DFT results

PET-OMat-S (machine-learned potential) run on Zr3CN2 in P-6m2 finished: C44 = 114.5 GPa, Poisson's ratio (Voigt–Reuss–Hill average) = 0.245
PET-MAD-S 1.6+D3(BJ) (machine-learned potential) run on Ga₃AlSe₄ in P3m1 finished: C44 = 9.04 GPa, Poisson's ratio (Voigt–Reuss–Hill average) = 0.249
SevenNet-0 (machine-learned potential) run on MgZn₂SSe₂ in I4̄m2 finished: C44 = 29.98 GPa, Poisson's ratio (Voigt–Reuss–Hill average) = 0.328, polycrystalline longitudinal elastic wave velocity v_l = 4.642 km s⁻¹, isotropic aggregate V_S = 2.349 km s⁻¹, θ_D from elastic constants = 273.5 K
DFT-PBEsol run on Ca₂ZrPbO₆ in R3 finished: C44 = 63.05 GPa, Poisson's ratio (Voigt–Reuss–Hill average) = 0.303, polycrystalline longitudinal elastic wave velocity v_l = 6.130 km s⁻¹, isotropic aggregate V_S = 3.258 km s⁻¹, θ_D from elastic constants = 454.7 K
EAM (force field) run on Ta₆WMo in I4/mmm finished: C44 = 96.64 GPa, Poisson's ratio (Voigt–Reuss–Hill average) = 0.333, polycrystalline longitudinal elastic wave velocity v_l = 4.378 km s⁻¹, isotropic aggregate V_S = 2.190 km s⁻¹, θ_D from elastic constants = 282.6 K
PET-OMat-S (machine-learned potential) run on Ti₆RuFe in I4/mmm finished: C44 = 58.52 GPa, Poisson's ratio (Voigt–Reuss–Hill average) = 0.308, polycrystalline longitudinal elastic wave velocity v_l = 5.958 km s⁻¹, isotropic aggregate V_S = 3.138 km s⁻¹, θ_D from elastic constants = 419.3 K
EAM (force field) run on Ni₂Cu₃Al₃ in P6̄2m finished: C44 = 37.92 GPa, Poisson's ratio (Voigt–Reuss–Hill average) = 0.410, polycrystalline longitudinal elastic wave velocity v_l = 4.394 km s⁻¹, isotropic aggregate V_S = 1.715 km s⁻¹, θ_D from elastic constants = 240.2 K
PET-OMAD-S (machine-learned potential) run on Ti₃AgTe₆ in R3̄ finished: C44 = 25.95 GPa, Poisson's ratio (Voigt–Reuss–Hill average) = 0.280, polycrystalline longitudinal elastic wave velocity v_l = 3.223 km s⁻¹, isotropic aggregate V_S = 1.782 km s⁻¹, θ_D from elastic constants = 201.7 K
PET-OMat-S (machine-learned potential) run on WHf₂S₆ in P3̄1m finished: C44 = 79.29 GPa, highest Gamma-point phonon wavenumber of the calculated cell = 406.3 cm⁻¹, Poisson's ratio (Voigt–Reuss–Hill average) = 0.268, polycrystalline longitudinal elastic wave velocity v_l = 5.209 km s⁻¹, isotropic aggregate V_S = 2.932 km s⁻¹, θ_D from elastic constants = 355.0 K
PET-OMAD-S (machine-learned potential) run on Sc₃IrRh₂Sn₃ in P6̄2m finished: C44 = 70.38 GPa, Poisson's ratio (Voigt–Reuss–Hill average) = 0.337, polycrystalline longitudinal elastic wave velocity v_l = 4.585 km s⁻¹, isotropic aggregate V_S = 2.275 km s⁻¹, θ_D from elastic constants = 287.8 K
PET-MAD-S 1.6 (machine-learned potential) run on TaV₄Mo₅ in P4/mmm finished: C44 = 49.50 GPa, Poisson's ratio (Voigt–Reuss–Hill average) = 0.334, polycrystalline longitudinal elastic wave velocity v_l = 5.209 km s⁻¹, isotropic aggregate V_S = 2.600 km s⁻¹, θ_D from elastic constants = 352.3 K
PET-OMat-S (machine-learned potential) run on Pd4Au3Al in I4/mmm finished: C44 = 67.77 GPa, Poisson's ratio (Voigt–Reuss–Hill average) = 0.386, polycrystalline longitudinal elastic wave velocity v_l = 3.849 km s⁻¹, isotropic aggregate V_S = 1.660 km s⁻¹, θ_D from elastic constants = 221.3 K
PET-MAD-S 1.6 (machine-learned potential) run on WMo₆ in I4/mmm finished: C44 = 101.3 GPa, Poisson's ratio (Voigt–Reuss–Hill average) = 0.267, polycrystalline longitudinal elastic wave velocity v_l = 5.324 km s⁻¹, isotropic aggregate V_S = 3.004 km s⁻¹, θ_D from elastic constants = 396.1 K
optB88-vdW run on CsK₂OCl in P4/mbm finished: C44 = 9.54 GPa, highest Gamma-point phonon wavenumber of the calculated cell = 282.0 cm⁻¹, Poisson's ratio (Voigt–Reuss–Hill average) = 0.272, polycrystalline longitudinal elastic wave velocity v_l = 3.635 km s⁻¹, isotropic aggregate V_S = 2.033 km s⁻¹, θ_D from elastic constants = 218.7 K
PET-MAD-S 1.6 (machine-learned potential) run on ZrTi₄ in I4/m finished: C44 = 40.25 GPa, Poisson's ratio (Voigt–Reuss–Hill average) = 0.404, polycrystalline longitudinal elastic wave velocity v_l = 4.477 km s⁻¹, isotropic aggregate V_S = 1.796 km s⁻¹, θ_D from elastic constants = 227.4 K
PET-OMat-S (machine-learned potential) run on NiCu₂Al₃ in P4/mmm finished: C44 = 87.29 GPa, Poisson's ratio (Voigt–Reuss–Hill average) = 0.358